Simulation summary

Cr segregant at the Ti-terminated Ir(111)/TiN(111) coincidence interface (solute coverage 1 atom per 1.02 nm², 16:13 coincidence cell, 13.9° rotation, TiN strained 0.8% and 0.8%) was studied in RPBE (remark: the same calculation in r2SCAN missed its lab check; an idealized interface, with no sites tried inside the TiN; the conductor would break within itself first), where its ΔW$_{sep}$ per solute atom (Rice-Wang), solute on the Ir fracture surface, negative for embrittlement equals -0.37 eV.

Within PBEsol, zirconium at the Σ7 (321)[-111] symmetric tilt grain boundary in fcc copper (areal solute density 1/0.96 nm⁻²) (remark: only its sign in r2SCAN was checked against measurements) is found to have a Rice-Wang embrittlement energy per solute atom, signed negative for embrittlers and positive for cohesion enhancers, solute at its lowest-energy site on either fracture surface of 0.79 eV.

Within PBEsol, rhodium at the Σ3 (110) twist boundary in body-centered cubic molybdenum (areal solute density 1/0.84 nm⁻²) (remark: only its sign in r2SCAN was checked against measurements) is found to have a Rice-Wang embrittlement energy per solute atom, signed negative for embrittlers and positive for cohesion enhancers, solute at its lowest-energy site on either fracture surface of -0.40 eV.

S at the (21-31) twin boundary in hcp Ru (one solute atom per 0.93 nm²) was studied in r²SCAN (remark: only its sign was checked against measurements; the host has moments that may be an artifact), where its Rice-Wang change in work of separation per solute atom, solute left in its as-cleaved position (negative if embrittling) equals -2.50 eV and its change in ideal work of separation per area, solute remaining where cleavage leaves it equals -0.43 J/m^2.

As substituting for Si at the coincidence interface of Si-terminated CoSi$_{2}$(111) with bcc Ta(110) (one impurity atom per 1.22 nm², near-coincidence match of 5:8 surface cells, in-plane rotation 24.7°, misfit accommodated by straining the tantalum 0.5% and -1.5%) was studied in PBEsol (remark: the same calculation in r2SCAN missed its lab check; an idealized interface, with no sites tried inside the Ta; the conductor would break within itself first), where its ΔW$_{sep}$ per solute atom (Rice-Wang), solute on the Ta fracture surface, negative for embrittlement equals -0.84 eV.

Sn on the Al site at the CSL interface between Al-terminated θ-CuAl$_{2}$(001) and TiN(001) (solute coverage 1 atom per 0.72 nm², 1:4 coincidence cell, 0° rotation, TiN strained 0.3% and 0.3%) was studied in PBEsol (remark: the same calculation in r2SCAN missed its lab check; an idealized interface, with no sites tried inside the TiN), where its Rice-Wang change in work of separation per solute atom, solute on the CuAl$_{2}$ fracture surface (negative if embrittling) equals -1.11 eV.

Within r²SCAN, Mg substituting for Si at the (112)[1-10] symmetric tilt grain boundary in C11b MoSi2 (one solute atom per 0.82 nm²) (remark: not checked against measurements) is found to have a Rice-Wang embrittlement energy per solute atom, signed negative for embrittlers and positive for cohesion enhancers, solute at its lowest-energy site on either fracture surface of -0.71 eV, a change in work of separation per unit area (solute at its most stable site on either fracture surface) of -0.14 J/m^2 and a ΔE$_{seg}$,surf vs substitutional site in bulk MoSi$_{2}$, most stable site on either fracture surface, negative if bound of -1.21 eV.

Within r²SCAN, C at the (530)[001] Σ17 symmetric tilt GB in bcc W (areal solute density 1/0.88 nm⁻²) (remark: only its sign was checked against measurements) is found to have a Rice-Wang embrittlement energy per solute atom, signed negative for embrittlers and positive for cohesion enhancers, solute at its lowest-energy site on either fracture surface of -0.66 eV and a change in work of separation per unit area (solute at its most stable site on either fracture surface) of -0.12 J/m^2.

Ga segregant at the N-terminated Cu(111)/TiN(111) coincidence interface (solute coverage 1 atom per 0.66 nm², 4:3 coincidence cell, 30° rotation, TiN strained -2.4% and -2.4%) was studied in PBEsol (remark: the same calculation in r2SCAN missed its lab check; an idealized interface, with no sites tried inside the TiN), where its Rice-Wang change in work of separation per solute atom, solute on the TiN fracture surface (negative if embrittling) equals -0.91 eV.

Within r²SCAN, Ge at the Σ5 (210)[001] symmetric tilt grain boundary in fcc Rh (one solute atom per 0.81 nm²) (remark: only its sign was checked against measurements; the host has moments that may be an artifact) is found to have a Rice-Wang embrittlement energy per solute atom, signed negative for embrittlers and positive for cohesion enhancers, solute at its lowest-energy site on either fracture surface of -0.80 eV and a change in work of separation per unit area (solute at its most stable site on either fracture surface) of -0.16 J/m^2.

Within r²SCAN, Mn on a Si site at the Si-terminated NiSi$_{2}$(111)/Ti-terminated TiN(111) coincidence interface (solute coverage 1 atom per 0.88 nm², 7:12 coincidence cell, 10.9° rotation, TiN strained -2.8% and -2.8%) (remark: this method missed its lab check; an idealized interface, with no sites tried inside the TiN; the conductor would break within itself first) is found to have a Rice-Wang change in work of separation per solute atom, solute on the NiSi$_{2}$ fracture surface (negative if embrittling) of 0.37 eV and a change in work of separation per unit area, solute on the NiSi$_{2}$ fracture surface of 0.07 J/m^2.

Within RPBE, Al (fcc) sigma-3 (111)[1-10] symmetric tilt grain boundary containing Zr (areal solute density 1/0.83 nm⁻²) (remark: only its sign in r2SCAN was checked against measurements; may depend on the cell's size) is found to have a Rice-Wang embrittlement energy per solute atom, signed negative for embrittlers and positive for cohesion enhancers, solute at its lowest-energy site on either fracture surface of 0.22 eV.

Within RPBE, Zr at the Cu(111)/Ta-terminated rock-salt TaN(111) coincidence interface (solute coverage 1 atom per 0.72 nm², 13:9 coincidence cell, 13.9° rotation, TaN strained -2.3% and -2.3%) (remark: the same calculation in r2SCAN missed its lab check; an idealized interface, with no sites tried inside the TaN; the partner has distorted; the conductor would break within itself first) is found to have a Rice-Wang change in work of separation per solute atom, solute on the TaN fracture surface (negative if embrittling) of 0.33 eV.

Within RPBE, Cl substituting for Si at the coincidence interface of B20 CoSi(001) with TiN(001) (solute coverage 1 atom per 0.77 nm², 4:9 coincidence cell, 0° rotation, TiN strained -2.4% and -2.4%) (remark: the same calculation in r2SCAN missed its lab check; an idealized interface, with no sites tried inside the TiN; the interface was relaxed in a higher electronic state; the host has moments that may be an artifact) is found to have a Rice-Wang change in work of separation per solute atom, solute on the TiN fracture surface (negative if embrittling) of -1.77 eV.

Within RPBE, the C54 TiSi$_{2}$(001)/TaN(0001) (WC type, Ta-terminated) coincidence interface with Al at a substitutional Si site (solute coverage of one atom per 1.38 nm², surface unit cells matched 7:19, relative rotation 4.2°, -1.2% and -1.8% strain on TaN, a < b < c setting) (remark: the same calculation in r2SCAN missed its lab check; an idealized interface, with no sites tried inside the TaN; the conductor would break within itself first) is found to have a Rice-Wang change in work of separation per solute atom, solute on the TaN fracture surface (negative if embrittling) of 0.05 eV.

Au at the coincidence interface of Mo(110) with TiN(001) (one solute atom per 0.84 nm², matched at 12:10 surface cells, rotated by 26.2°, TiN strained by -1.9% and -4.1%) was studied in r²SCAN (remark: this method missed its lab check; an idealized interface, with no sites tried inside the TiN; the fracture surfaces are metastable), where its Rice-Wang change in work of separation per solute atom, solute on the TiN fracture surface (negative if embrittling) equals 0.63 eV and its change in work of separation per unit area, solute on the TiN fracture surface equals 0.12 J/m^2.